C16H4Cl4N4 (No. 2) (at 4 GPa) was studied in HSE06+D3, where its mean electron mass equals 1.32 m_e.

Within AM05+U, Sr3PbO4 (No. 221) is found to have a mean electron mass of 0.32 m_e.

A 2D sheet of Sn3S4Se2 was studied in PBEsol+D3 (remark: doubtful), where its mean electron mass equals 0.35 m_e.

TlLi2BiCl6 (No. 148) (at 0.5 GPa) was studied in DFT (PBEsol), where its mean electron mass equals 0.72 m_e.

Within DFT (r2SCAN), Sr2CaB6O12 (R-3) is found to have a mean electron mass of 0.55 m_e.

C18H8N4S2 (No. 12) was studied in HSE06+D3(BJ), where its mean electron mass equals 1.54 m_e.

Within TASK, Sb4TeSe3Cl4 (P3m1) (-2.4% biaxial strain in the (0001) plane, other dimensions held) is found to have a mean electron mass of 0.28 m_e.

ordered Ba0.8Sr0.2O (No. 87) was studied in hybrid DFT (HSE06) (remark: doubtful), where its mean electron mass equals 0.51 m_e.

C10H10F6IN2P (No. 12) was studied in r2SCAN+D4 (remark: doubtful), where its mean electron mass equals 2.48 m_e.

Within LAK, ordered MgSe0.125Te0.875 (No. 25) is found to have a mean electron mass of 0.25 m_e.

Ti2RuNiBi2 (No. 122) was studied in r2SCAN+SOC, where its mean electron mass equals 0.97 m_e.

Within DFT (r2SCAN), Ca2OS (No. 59) is found to have a mean electron mass of 0.51 m_e.

ordered GaTe0.25S0.75 (No. 12) (P1 order with 50% unlike pairs) was studied in rev-vdW-DF2, where its mean electron mass equals 0.20 m_e.

NaCl (table salt) (+2.25% biaxial strain in the (110) plane, other dimensions held) was studied in DFT (r2SCAN), where its mean electron mass equals 0.41 m_e.

Within r2SCAN+D3(BJ), C4H10N2O4 (No. 56) (+2% biaxial strain in the (010) plane, other dimensions held) is found to have a mean electron mass of 2.81 m_e.

N-niobia (-3.6% biaxial strain in the (001) plane, other dimensions held) was studied in DFT (PBEsol) (remark: doubtful: the cell isn't fully relaxed), where its mean electron mass equals 0.76 m_e. When Nb2O5 (α) is measured, the electron mass is 4 m_e (oxygen-deficient, n-type, Seebeck effect).

Within HSE06+D3(BJ), CH3Cl (No. 14) (at 2 GPa) is found to have a mean electron mass of 1.59 m_e.

Within hybrid DFT (HSE06), CsAgZnSe2 (Cmme) (on the lattice of CsAuZnSe2) is found to have a mean electron mass of 0.27 m_e.

HfZrPt2AlBi (I-4) (+2% uniaxial strain along [001], other dimensions held) was studied in DFT (PBEsol), where its mean electron mass equals 0.67 m_e.

Y2ZnPtO6 (No. 12) was studied in hybrid DFT (HSE06) (remark: doubtful), where its mean electron mass equals 1.65 m_e.

RbKCu2C4 (P-4m2) (at 4 GPa) was studied in MGGAC, where its mean electron mass equals 0.33 m_e.

In3Sc2N5 (C2/m) was studied in AK13, where its mean electron mass equals 0.23 m_e.

Within DFT (LDA), K2NiF4-type Ba2ZrO4 (remark: doubtful) is found to have a mean electron mass of 0.49 m_e.

ordered PbSe0.5Te0.5 (No. 8) was studied in r2SCAN+rVV10, where its mean electron mass equals 0.19 m_e.

Within WC, Cd3Be2Se5 (No. 44) is found to have a mean electron mass of 0.13 m_e.

Within mBJ, LaSc3O6 (No. 44) (remark: doubtful) is found to have a mean electron mass of 6.36 m_e.

La2STeH2 (No. 164) (+3% uniaxial strain along [1-100], other dimensions held) was studied in DFT (PBEsol), where its mean electron mass equals 0.33 m_e.

Te2I (ditellurium iodide) (No. 12) was studied in HSE06+D3(BJ), where its mean electron mass equals 0.24 m_e.

Within DFT (PBEsol), BiTaO4 (bismuth orthotantalate) (No. 36) is found to have a mean electron mass of 0.71 m_e.

Within r2SCAN+rVV10, ZnAl2SnN4 (No. 6) is found to have a mean electron mass of 0.20 m_e.

Within DFT (r2SCAN), Sc2S3 (scandium sesquisulfide) (No. 70) (-1.6% uniaxial strain along [001]) (remark: doubtful) is found to have a mean electron mass of 0.47 m_e.

beta-lead monoxide (No. 57) (-1.6% uniaxial strain along [001]) was studied in rev-vdW-DF2, where its mean electron mass equals 0.33 m_e.